Within PET-OMat-S (machine-learned potential), Li2 Rh4 Sc1 V1 [No. 166] is found to have a modulus of rigidity (Hill average) of 52.14 GPa, a Young's modulus (Voigt–Reuss–Hill average) of 139.0 GPa, an elastic tensor component C11 of 208.3 GPa, an elastic tensor component C12 of 104.2 GPa, an elastic tensor component C13 of 102.3 GPa and an elastic tensor component C33 of 213.3 GPa.
bcc In was studied in PBE+D3(BJ)+SOC, where its electronic density of states near the Fermi level (within about 0.2 eV) equals 0.481 states/eV per atom and its average Fermi velocity equals 13.61 10⁵ m/s.
C1 Ge2 Pb1 [No. 156] was studied in LDA (remark: doubtful: it includes the strain energy of another functional's geometry), where its heat of formation equals 0.6 eV atom⁻¹.
Au1 Lu1 S1 Se1 [No. 109] was studied in PET-MAD-S 1.6 (machine-learned potential), where its softest optical mode frequency at q = 0 (negative if unstable) equals -31.44 cm-1.